DFT results

lead tin iodide (PbSnI4) (Pmm2, #25) by r2SCAN → mean in-plane m_e* (r²SCAN) 0.17 m₀
GaPSe3 (R-3) by derived from a calculation of effective masses (r2SCAN on HSE06+D3's structure, without spin-orbit coupling) → mean in-plane m_e* (r²SCAN) 0.47 m₀
NbO2Cl (P21/m) by derived from a calculation of effective masses (r2SCAN on HSE06+D3's structure, without spin-orbit coupling) → mean in-plane m_e* (r²SCAN) 0.55 m₀
CuSH (P-3m1, #164) by derived from a calculation of effective masses (r2SCAN on HSE06+D3's structure, without spin-orbit coupling) → mean in-plane m_e* (r²SCAN) 0.28 m₀